DFT results

When NaFeP2S7 (C2, No. 5) is calculated with LAK, the magnetic moment per atom is 0.27 μ_B/atom.
When Cu4GaVO8 (I-4m2, No. 119) is calculated with r2SCAN, the magnetic moment per atom is 0.29 μ_B/atom.
We ran LDA on CoAg2Al3 (P3m1) (spins ferromagnetic) and found that its magnetic moment per atom is 0.13 μ_B/atom.
When Mn3Zn2Tl (P4/mmm, No. 123) is calculated with PBE, the magnetic moment per atom is 1.72 μ_B/atom.
When Sr2NbRuO6 (I4/m, No. 87) is calculated with PBE, the magnetic moment per atom is 0.10 μ_B/atom.
We ran PBE on MoMn3O8 (P2/m, No. 10) (ε_biax = -1% in the (001) plane) and found that its magnetic moment per atom is 0.26 μ_B/atom.
When Tl2NiSnTe4 (I-42m, No. 121) is calculated with r2SCAN (remark: doubtful: it relaxed to a cell whose proportions differ from the given one's by over 8%), the magnetic moment per atom is 0.25 μ_B/atom.
We ran PBEsol on Cs4LiFeBr8 (P4/mmm) (+1.5% biaxial strain in the (001) plane) and found that its magnetic moment per atom is 0.21 μ_B/atom.
When a 2D form of NiSnO2Cl2 is calculated with LDA, the magnetic moment per atom is 0.33 μ_B/atom.
We ran r2SCAN on Nd2NiO4 (Fmmm, No. 69) (under 10 GPa pressure) and found that its magnetic moment per atom is 0.00 μ_B/atom.
When FeF3 (Pm-3m) (-0.8% biaxial strain in the (001) plane) is calculated with r2SCAN, the magnetic moment per atom is 1.25 μ_B/atom.
When Mn3InN (Pm-3m) is calculated with PBEsol, the magnetic moment per atom is 0.64 μ_B/atom. Measurements on Mn3InN (Pm-3m) find a saturation moment per atom of 0.618 μB (perovskite, ferromagnetic, per Mn atom).
We ran r2SCAN on HfZr2MoO8 (Pmm2, No. 25) and found that its magnetic moment per atom is 0.17 μ_B/atom.
We ran LDA on Li2MnCl4 (Fmmm) (+3% biaxial strain in the (001) plane) and found that its magnetic moment per atom is 0.00 μ_B/atom.
We ran rev-vdW-DF2 on MnNiP2S6 (C2) (-3.6% biaxial strain in the (001) plane) and found that its magnetic moment per atom is 0.30 μ_B/atom.
When LaCr2BO6 (R32, No. 155) is calculated with PBE, the magnetic moment per atom is 0.00 μ_B/atom.
When double perovskite Ba2MnMoO6 (Fm-3m, No. 225) is calculated with WC, the magnetic moment per atom is 0.48 μ_B/atom.
When AlNbCo6 (P4/mmm, No. 123) is calculated with PBEsol, the magnetic moment per atom is 0.21 μ_B/atom.
We ran PBEsol on SrMnCO2 (Pmmm, No. 47) (+1% strain applied along the [100] axis) and found that its magnetic moment per atom is 0.00 μ_B/atom.
We ran PBEsol on ScCrFeCoO6 (R3, No. 146) (applied [1-100]–[0001] shear of +1.5%) and found that its magnetic moment per atom is 0.80 μ_B/atom.
We ran HSE06 on a 2D form of chromium diselenide (CrSe2) and found that its magnetic moment per atom is 0.81 μ_B/atom.
We ran PW91+U on O3-potassium chromium disulfide and found that its magnetic moment per atom is 0.75 μ_B/atom.
When HfVO4 (Cmmm, No. 65) is calculated with AM05, the magnetic moment per atom is 0.17 μ_B/atom.
When Eu3FeO (Pm-3m, No. 221) is calculated with PW91, the magnetic moment per atom is 4.41 μ_B/atom.
We ran LDA on SnReO5 (Amm2, No. 38) and found that its magnetic moment per atom is 0.00 μ_B/atom.
When Rb2MnSe2 (Ibam, No. 72) (ε_biax = -1.2% in the (100) plane) is calculated with PBE, the magnetic moment per atom is 1.00 μ_B/atom.
When Mn2NF (R-3m, No. 166) (at the lattice parameters of Fe2NF) is calculated with PBE, the magnetic moment per atom is 1.17 μ_B/atom.
When CoPd (Pm-3m, No. 221) is calculated with PBE, the magnetic moment per atom is 1.13 μ_B/atom. Measurements on CoPd (Fm-3m) find a saturation moment per atom of 1.16 μB (extrapolated to 0 K and infinite field, magnetic induction).
When LaMnZn2 (P4/mmm) is calculated with PBE, the magnetic moment per atom is 0.82 μ_B/atom.
We ran r2SCAN on MgNi2Ti2O8 (Cmce, No. 64) and found that its magnetic moment per atom is 0.15 μ_B/atom.
When MnZnTe2 (R-3m, No. 166) (+0.8% strain applied along the [0001] axis) is calculated with PBEsol, the magnetic moment per atom is 0.94 μ_B/atom.
When MnVO4 (P21/c, No. 14) ((010) in-plane biaxial strain of +2.4%, no out-of-plane cell relaxation) is calculated with PBE, the magnetic moment per atom is 0.67 μ_B/atom.